Simulation summary

hexagonal lanthana (space group P-3m1), yttrium–yttrium defect pair (YLa–YLa), charge -1, spin 1/2, about C1 symmetry, nucleus: La with 7 O at 2.31 to 2.77 Å, 6.65 Å from the atom with the most spin
functional: DD-PBE0 on HSE06 geometries
remark: the defect's images may have set the spin's place; the isotropic part lacks core polarization
isotropic hyperfine constant a_iso of ¹³⁹La: 15.2 MHz
anisotropic ¹³⁹La hyperfine coupling constant b (A∥ = a + 2b): -0.28 MHz